Simulation summary

tantalum nitride TaN (space group P6̄2m, hexagonal), vanadium diffusing by the vacancy mechanism, replacing tantalum, with a tantalum-site vacancy as its partner
functional: r2SCAN
vanadium Bader net charge in the minimum-energy state: 1.24 e
m_V, lowest-energy state: 0 μB
defect relaxation volume in the ground state: -6.8 Å^3
nearest vanadium-nitrogen separation in the lowest-energy state: 1.96 angstrom